Simulation summary

When the DEA fragmentation e⁻ + Nb(tBu)F4 → tBu⁻ + NbF4 in the gas phase is calculated with ωB97M-V//ωB97X-D3(BJ) (remark: not checked against measurements), the thermodynamic energy threshold E_thr at 0 K is 2.10 eV.

When the gas-phase dissociative electron attachment e⁻ + NbCl4(OiPr) → NbCl3(OiPr) + Cl⁻ is calculated with r2SCAN-D4//ωB97X-D3(BJ) (remark: not checked against measurements), the thermodynamic energy threshold E_thr at 0 K is -0.11 eV.

We ran ωB97M-V//ωB97X-D3(BJ) on the gas-phase dissociative electron attachment e⁻ + Ga(OH)(Me-amd)2 → Ga(Me-amd)2⁻ (rearranged) + OH (Me-amd: N,N'-dimethylacetamidinato) (remark: not checked against measurements) and found that its thermodynamic energy threshold E_thr at 0 K is 3.24 eV.

When the gas-phase dissociative electron attachment e⁻ + Zr(NMe2)3(O2CH) → Zr(NMe2)2(O2CH) + NMe2⁻ is calculated with PBE0-D3(BJ)//ωB97X-D3(BJ) (remark: not checked against measurements), the thermodynamic energy threshold E_thr at 0 K is 3.23 eV.

When the gas-phase dissociative electron attachment e⁻ + LaCp2(SH) → LaCp2 + SH⁻ is calculated with r2SCAN-D4//ωB97X-D3(BJ) (remark: not checked against measurements), the thermodynamic energy threshold E_thr at 0 K is 1.70 eV.

We ran PBE0-D3(BJ)//ωB97X-D3(BJ) on the gas-phase dissociative electron attachment e⁻ + AsMe2(NEtMe) → AsMe2 + NEtMe⁻ (remark: not checked against measurements) and found that its thermodynamic energy threshold E_thr at 0 K is 1.78 eV.

We ran ωB97M-V//ωB97X-D3(BJ) on the gas-phase dissociative ionization e⁻ + NbO(OH)(OiPr)2 → NbO(OiPr)2⁺ + OH + 2 e⁻ (remark: not checked against measurements) and found that its thermodynamic energy threshold E_thr at 0 K is 11.99 eV.

When the gas-phase dissociative ionization e⁻ + Ti(OMe)3(SMe) → Ti(OMe)3 + SMe⁺ (rearranged) + 2 e⁻ is calculated with B2GP-PLYP-D3(BJ)//ωB97X-D3(BJ) (remark: not checked against measurements), the thermodynamic energy threshold E_thr at 0 K is 10.94 eV.

We ran CCSD(T)//ωB97X-D3(BJ) on the gas-phase dissociative electron attachment e⁻ + Mo(NtBu)Cl → Mo(NtBu)⁻ + Cl (remark: not checked against measurements; some of this molecule's thresholds have a large triples correction) and found that its thermodynamic energy threshold E_thr at 0 K is 4.18 eV.

We ran ωB97M-V//ωB97X-D3(BJ) on the gas-phase dissociative electron attachment e⁻ + PdF(hfac) → Pd(hfac)⁻ + F (hfac: hexafluoroacetylacetonato) (remark: not checked against measurements) and found that its thermodynamic energy threshold E_thr at 0 K is 1.29 eV.

We ran PBE0-D3(BJ)//ωB97X-D3(BJ) on the gas-phase dissociative electron attachment e⁻ + Ru(CO)(tBu-dad) → Ru(CO) + tBu-dad⁻ (tBu-dad: 1,4-di-tert-butyl-1,4-diazabutadiene) (remark: not checked against measurements; a ground state's spin is unsure) and found that its thermodynamic energy threshold E_thr at 0 K is 2.47 eV.

We ran CCSD(T)//ωB97X-D3(BJ) on the gas-phase dissociative ionization e⁻ + SiF2(NHtBu) → SiF2⁺ + NHtBu + 2 e⁻ (remark: not checked against measurements) and found that its thermodynamic energy threshold E_thr at 0 K is 13.09 eV.

When the gas-phase dissociative electron attachment e⁻ + GaMe3(py) → GaMe3⁻ + pyridine (py: pyridine) is calculated with B2GP-PLYP-D3(BJ)//ωB97X-D3(BJ) (remark: not checked against measurements), the thermodynamic energy threshold E_thr at 0 K is 1.03 eV.

We ran B2GP-PLYP-D3(BJ)//ωB97X-D3(BJ) on gas-phase e⁻ + TiCl4(OC4H8) → TiCl4 + [OC4H8]⁺ + 2 e⁻ (thf: tetrahydrofuran) (remark: not checked against measurements) and found that its thermodynamic energy threshold E_thr at 0 K is 9.98 eV.

We ran r2SCAN-D4//ωB97X-D3(BJ) on the gas-phase dissociative electron attachment e⁻ + PH2(NiPr2) → PH(NiPr2)⁻ + H (remark: not checked against measurements) and found that its thermodynamic energy threshold E_thr at 0 K is 2.33 eV.

When the gas-phase dissociative electron attachment e⁻ + V(NHMe)4 → V(NHMe)3 + NHMe⁻ is calculated with PBE0-D3(BJ)//ωB97X-D3(BJ) (remark: not checked against measurements), the thermodynamic energy threshold E_thr at 0 K is 2.79 eV.

When the gas-phase ion-pair formation e⁻ + FeCpEt(CO)2 → FeCpEt(CO)⁻ (rearranged) + CO⁺ + e⁻ is calculated with r2SCAN-D4//ωB97X-D3(BJ) (remark: not checked against measurements; the double hybrid and the other functionals disagree), the thermodynamic energy threshold E_thr at 0 K is 14.43 eV.

When the MoCl5 + F⁻ channel of DEA to gaseous MoFCl5 is calculated with CCSD(T)//ωB97X-D3(BJ) (remark: not checked against measurements; some of this molecule's thresholds have a large triples correction), the thermodynamic energy threshold E_thr at 0 K is -0.54 eV.

We ran CCSD(T)//ωB97X-D3(BJ) on the gas-phase dissociative electron attachment e⁻ + MgCp(SiH3) → Mg(SiH3)⁻ + Cp (remark: not checked against measurements) and found that its thermodynamic energy threshold E_thr at 0 K is 2.44 eV.

We ran ωB97M-V//ωB97X-D3(BJ) on the gas-phase dissociative ionization e⁻ + GaMe2(SMe) → GaMe2 + SMe⁺ (rearranged) + 2 e⁻ (remark: not checked against measurements) and found that its thermodynamic energy threshold E_thr at 0 K is 11.42 eV.

We ran CCSD(T)//ωB97X-D3(BJ) on the electron-induced heterolytic cleavage AlH(NiPr2) → Al(NiPr2)⁺ + H⁻ in the gas phase (remark: not checked against measurements) and found that its thermodynamic energy threshold E_thr at 0 K is 8.53 eV.

We ran B2GP-PLYP-D3(BJ)//ωB97X-D3(BJ) on the gas-phase dissociative ionization e⁻ + Pd(NH2)(acac) → Pd(acac)⁺ + NH2 + 2 e⁻ (acac: acetylacetonato) (remark: not checked against measurements) and found that its thermodynamic energy threshold E_thr at 0 K is 9.72 eV.

When dissociative electron capture by gaseous MgH(NiPr2) to give Mg(NiPr2)⁻ and atomic hydrogen is calculated with PBE0-D3(BJ)//ωB97X-D3(BJ) (remark: not checked against measurements), the thermodynamic energy threshold E_thr at 0 K is 1.89 eV.

We ran B2GP-PLYP-D3(BJ)//ωB97X-D3(BJ) on the gas-phase ion-pair formation e⁻ + NbF5(SMe2) → NbF5⁻ + Me2S⁺ + e⁻ (remark: not checked against measurements) and found that its thermodynamic energy threshold E_thr at 0 K is 7.64 eV.